Simulation summary

At the r²SCAN+rVV10 with HSE06 band edges level, a C-on-As substitution in tetragonal MgZnSn2As4 (#82) (optimal growth conditions for forming the defect) shows a ΔH_f (E_F = E_VBM + E_g/2) of 2.71 eV.
At the r²SCAN+rVV10 with HSE06 band edges level, Se on the Zn site in tetragonal ordered ZnTe0.5Se0.5 (#122) shows a ZPL energy for hole capture by the -1 charge state of 1.48 eV, a d_FC (hole capture, initial charge state -1) of 0.86 eV, a ⟨ħω⟩ (h⁺ capture, initial q = -1) of 12 meV, a lower limit on the Huang–Rhys factor for hole capture by a center of charge -1 of 71.9, a classical hole capture barrier from the configuration coordinate diagram (initial charge -1) of 0.11 eV and a luminescence band maximum for radiative capture of a hole by the defect with charge -1 of 0.62 eV.
At the r²SCAN level, the (010) surface of orthorhombic TbAsSe (#62) (terminated by TbAsSe over TbAsSe) shows a scalar surface stress ½ Tr f (positive if tensile) of 1.2 N/m.
At the r²SCAN+rVV10 level, the (103) surface of BaAu2S2 (I41/amd) (ending in half a plane of Au over S, from the bulk band edges) shows an electron affinity of 3.12 eV.
According to r²SCAN, the (101) surface of tetragonal CsSr2Nb3O10 (#123) (terminated by half a layer of O over O and Sr, from the bulk band edges) has an electron affinity of 3.95 eV.
At the HSE06 level, the (11-1) surface of monoclinic ordered GeTe0.8Se0.2 (#12) (terminated by half a layer of Se over Ge, from the bulk band edges) shows an electron affinity of 3.98 eV.
According to r²SCAN, the (010) surface of triclinic Er4Pt9Al24 (#2) (terminated by Al over PtAl) has a specific surface energy of 1.82 J/m^2.
At the r²SCAN level, the (111) surface of cubic ZnSc2S4 (#227) (terminated by half a layer of Sc over Zn) shows a specific surface energy of 0.84 J/m^2.